Simulation summary

r2SCAN+D3(BJ)-ATM gives As(Si) (next to 3 Mo, 5 Si and 2 W) in W3MoGe2Si6 (space group C2/m, no. 12) (substitution level 1/18) a ΔE_sub of 1.13 eV.

DFT-r2SCAN predicts that a neutral Ca vacancy in CaMg2S3 (space group Immm) (30-atom cell) has an average nearest-neighbor outward relaxation at the defect site of 0.012 Å and a maximum host-atom displacement of 0.116 Å.

DFT-HSE06 predicts that a neutral O interstitial in cubic Rb2TiF6 (space group Fm-3m) (36-atom cell) has a calculated largest energy gap near the Fermi level of 5.316 eV and a calculated energy separation between the highest filled and lowest empty states of 5.316 eV.

DFT-HSE06 predicts that a neutral Pd vacancy (6-fold site) in LaPd4B (space group P6/mmm) (36-atom cell) has a density of states within about 0.4 eV of the Fermi energy of 0.318 states/eV per atom.

MS-B86bl predicts that Zr2Sn3S5Se5 (space group P3m1) has a calculated largest energy gap near the Fermi level of 0.657 eV and a calculated energy separation between the highest filled and lowest empty states of 0.657 eV.

DFT-r2SCAN gives Fe(Ru) in Mg2RuPt9 (space group P4/mmm, no. 123) (substitution level 1/4) a DOS spin polarization near EF of 5.54 % and a maximum local spin moment of 3.581 μB.

DFT-PBEsol predicts that Y8Ge5Sn (space group I-4) has an elastic stiffness constant C33 of 157.8 GPa, an elastic stiffness constant C44 of 36.48 GPa and a Poisson's ratio (Hill) of 0.245.

DFT-HSE06 predicts that As(S) in ordered CdS0.25Se0.75 (space group Pmm2, no. 25) (substitution level 1/4) (remark: doubtful: it includes the strain energy of another functional's geometry) has a ΔE_sub of 2.56 eV.

DFT-r2SCAN gives a neutral Ni vacancy (site 1 of 2) in Ni (space group R-3m) (27-atom cell) an average nearest-neighbor outward relaxation at the defect site of -0.026 Å and a maximum host-atom displacement of 0.032 Å.

DFT-PBEsol predicts that VGe3O8 (space group Immm, no. 71) has a net spin moment of 0.08 μB/atom.

DFT-PBEsol predicts that the (001) surface of Pd6Cu2Ge (space group C2/m) (15.4 Å film) has a work function φ of 4.63 eV.

DFT-HSE06 gives the (10-10) surface plane of LaAg3Zn2 (space group P6_3/mmc, no. 194) (7.9 Å thick film) (remark: doubtful: it includes the strain energy of another functional's geometry) a surface energy per unit area of 0.95 J m⁻².

DFT-HSE06 predicts that Cl substituting for S in BeZnS2 (space group P-4m2) (1 in 16) has a calculated largest energy gap near the Fermi level of 3.610 eV and a calculated energy separation between the highest filled and lowest empty states of 0.000 eV.

AK13 predicts that ScInGaCrO6 (space group R3, no. 146) has a net spin moment of 0.30 μB/atom.

DFT-HSE06 predicts that Co substituting for Ni in ScNi2Al (space group Fm-3m) (1 in 16) has a density of states within about 0.4 eV of the Fermi energy of 0.478 states/eV per atom.

DD-r2SCANH gives H(i)^{0} in Na2TlBiI6 (space group R3, no. 146) (calculated in a cell of 30 atoms) a calculated energy separation between the highest filled and lowest empty states of 2.186 eV, a M_tot per cell of 1 μB and a maximum local spin moment of 0.469 μB.